DFT results

Formula, Space group, Method, Result
CsYCrCl6, C2, r2SCAN+U+rVV10, electron density of states mass 8.0 m_e; effective density of conduction states at 300 K 5.7e+20 per cm³; distance to the next conduction band of its spin 1.57 eV; distance to the conduction bottom of the other spin 1.46 eV; hole density of states mass 14 m_e; effective density of valence states at 300 K 1.3e+21 per cm³
Rb2Bi2US6, C2/m, r2SCAN+rVV10, electron density of states mass 12 m_e; effective density of conduction states at 300 K 1e+21 per cm³; distance to the next conduction band of its spin 0.00 eV; hole mass 24 m_e; hole density of states mass 13 m_e; effective density of valence states at 300 K 1.1e+21 per cm³
monoclinic AuBrF6, P2_1, r2SCAN+rVV10, electron density of states mass 7.9 m_e; effective density of conduction states at 300 K 5.6e+20 per cm³; distance to the next conduction band 0.01 eV; hole mass 5.3 m_e; hole density of states mass 6.9 m_e; effective density of valence states at 300 K 4.6e+20 per cm³
Tl2Dy2NpS6, C2/m, r2SCAN+rVV10, electron density of states mass 5.0 m_e; effective density of conduction states at 300 K 2.8e+20 per cm³; distance to the next conduction band of its spin 0.00 eV; hole mass 2.4 m_e; hole density of states mass 3.3 m_e; effective density of valence states at 300 K 1.5e+20 per cm³
orthorhombic Mn2O3Ra, Immm, r2SCAN+U, electron density of states mass 0.34 m_e; effective density of conduction states at 300 K 5e+18 per cm³; distance to the next conduction band of its spin 1.30 eV; hole mass 1.7 m_e; hole density of states mass 5.4 m_e; effective density of valence states at 300 K 3.1e+20 per cm³
trigonal As3Ba6Br2Cl, P-3m1, r2SCAN+rVV10, electron density of states mass 1.1 m_e; effective density of conduction states at 300 K 2.9e+19 per cm³; distance to the next conduction band 0.15 eV; hole mass 3.3 m_e; hole density of states mass 10 m_e; effective density of valence states at 300 K 8.4e+20 per cm³
orthorhombic GaGeLi3O5, Pna2_1, DFT-r2SCAN, electron density of states mass 0.49 m_e; effective density of conduction states at 300 K 8.5e+18 per cm³; distance to the next conduction band 0.38 eV; hole mass 15 m_e; hole density of states mass 24 m_e; effective density of valence states at 300 K 3e+21 per cm³
Y2MgF8, C2/m, DFT-r2SCAN, electron density of states mass 0.74 m_e; effective density of conduction states at 300 K 1.6e+19 per cm³; distance to the next conduction band 0.12 eV; hole mass 8.9 m_e; hole density of states mass 19 m_e; effective density of valence states at 300 K 2.1e+21 per cm³
BaEr2CuO5, Pnma, DFT-r2SCAN, electron density of states mass 12 m_e; effective density of conduction states at 300 K 1e+21 per cm³; distance to the next conduction band of its spin 0.00 eV; hole mass 16 m_e; hole density of states mass 13 m_e; effective density of valence states at 300 K 1.2e+21 per cm³
cubic Cr4FeLiO8, F-43m, r2SCAN+U, electron density of states mass 9.5 m_e; effective density of conduction states at 300 K 7.3e+20 per cm³; distance to the next conduction band of its spin 0.00 eV; distance to the conduction bottom of the other spin 1.44 eV; hole mass 3.9 m_e; hole density of states mass 4.3 m_e
tetragonal FFrI2, P4/mmm, r2SCAN+rVV10, electron density of states mass 0.56 m_e; effective density of conduction states at 300 K 1.1e+19 per cm³; distance to the next conduction band 3.27 eV; hole mass 1.4 m_e; hole density of states mass 3.3 m_e; effective density of valence states at 300 K 1.5e+20 per cm³
hexagonal IO6PbRb, P6_322, DFT-r2SCAN, electron density of states mass 0.61 m_e; effective density of conduction states at 300 K 1.2e+19 per cm³; distance to the next conduction band 0.16 eV; hole mass 8.0 m_e; hole density of states mass 9.4 m_e; effective density of valence states at 300 K 7.2e+20 per cm³
CdRuCl6, C2/m, r2SCAN+rVV10, electron density of states mass 10 m_e; effective density of conduction states at 300 K 8.5e+20 per cm³; distance to the next conduction band of its spin 0.00 eV; hole mass 9.2 m_e; hole density of states mass 9.8 m_e; effective density of valence states at 300 K 7.7e+20 per cm³
tetragonal O6SnTiZr, P4_2nm, DFT-r2SCAN, electron density of states mass 1.6 m_e; effective density of conduction states at 300 K 5.2e+19 per cm³; distance to the next conduction band 0.55 eV; hole mass 1.9 m_e; hole density of states mass 1.8 m_e; effective density of valence states at 300 K 6.2e+19 per cm³
rhombohedral GaNaO6Pb2, R3, DFT-r2SCAN, electron density of states mass 0.26 m_e; effective density of conduction states at 300 K 3.2e+18 per cm³; distance to the next conduction band 3.48 eV; hole mass 5.6 m_e; hole density of states mass 17 m_e; effective density of valence states at 300 K 1.7e+21 per cm³
tetragonal LiO4RbTe, I-4, DFT-r2SCAN, electron density of states mass 0.71 m_e; effective density of conduction states at 300 K 1.5e+19 per cm³; distance to the next conduction band 4.25 eV; hole mass 11 m_e; hole density of states mass 16 m_e; effective density of valence states at 300 K 1.6e+21 per cm³
triclinic C12H11CdN5O6, P-1, r2SCAN+rVV10, electron density of states mass 14 m_e; effective density of conduction states at 300 K 1.3e+21 per cm³; distance to the next conduction band 0.00 eV; hole density of states mass 19 m_e; effective density of valence states at 300 K 2.1e+21 per cm³; distance to the next valence band 0.02 eV
monoclinic Ba2O5Sc2, C2/c, DFT-r2SCAN, electron density of states mass 0.73 m_e; effective density of conduction states at 300 K 1.6e+19 per cm³; distance to the next conduction band 0.56 eV; hole mass 3.4 m_e; hole density of states mass 6.2 m_e; effective density of valence states at 300 K 3.9e+20 per cm³
NaTl4Br5, Immm, r2SCAN+rVV10, electron density of states mass 0.67 m_e; effective density of conduction states at 300 K 1.4e+19 per cm³; distance to the next conduction band 0.29 eV; hole mass 0.72 m_e; hole density of states mass 1.0 m_e; effective density of valence states at 300 K 2.6e+19 per cm³
KAsO2, Pbcm, DFT-r2SCAN, electron density of states mass 3.6 m_e; effective density of conduction states at 300 K 1.7e+20 per cm³; distance to the next conduction band 0.00 eV; hole mass 7.2 m_e; hole density of states mass 11 m_e; effective density of valence states at 300 K 8.8e+20 per cm³
Ce2Ti2O7, Fd-3m, r2SCAN+U, electron density of states mass 1.6 m_e; effective density of conduction states at 300 K 5.1e+19 per cm³; distance to the next conduction band of its spin 0.00 eV; distance to the conduction bottom of the other spin 0.01 eV; hole mass 44 m_e; hole density of states mass 14 m_e
orthorhombic Ba2MnTe3, Pnma, r2SCAN+rVV10, electron density of states mass 0.57 m_e; effective density of conduction states at 300 K 1.1e+19 per cm³; distance to the next conduction band of its spin 0.07 eV; hole mass 1.6 m_e; hole density of states mass 1.5 m_e; effective density of valence states at 300 K 4.4e+19 per cm³
trigonal BiInS2, P3m1, r2SCAN+rVV10, electron density of states mass 1.8 m_e; effective density of conduction states at 300 K 6e+19 per cm³; distance to the next conduction band 1.23 eV; hole mass 0.78 m_e; hole density of states mass 2.3 m_e; effective density of valence states at 300 K 8.9e+19 per cm³
tetragonal ordered Na0.5Li0.5AlTe2, I-4, r2SCAN+rVV10, electron density of states mass 0.54 m_e; effective density of conduction states at 300 K 1e+19 per cm³; distance to the next conduction band 0.20 eV; hole mass 0.86 m_e; hole density of states mass 0.86 m_e; effective density of valence states at 300 K 2e+19 per cm³